DFT results

[transition-state theory on PBE0-D3(BJ) on r2SCAN+rVV10 geometries] organosilicate glass (SiCOH) with CH2 as a quarter of its bridges (modelled as Si32C16O48H32), one HF molecule (remark: not checked against measurements; the glass is a bond-switching model; may hold only below about 10^2 Pa; uncertain by an order of magnitude or more; a real film may be far more permeable): log10 of the permeability in mol/(m s Pa) (dilute gas, 25 °C, median over 5 cells) = -14.4
[harmonic transition-state theory on RPBE//rev-vdW-DF2] detachment of C2H4 from surface-bound Rh(C2H4), with both C2H4 and Rh staying adsorbed, on Rh(211) (remark: the saddle is mainly another motion than the bond's breaking): log10 of the forward rate constant in s⁻¹ (200 °C) = 4.9, log10 of the forward rate constant in s⁻¹ (300 °C) = 6.2, log10 of the forward rate constant in s⁻¹ (400 °C) = 7.1, log10 of the backward rate constant in s⁻¹ (300 °C, per site at unit coverages) = 7.5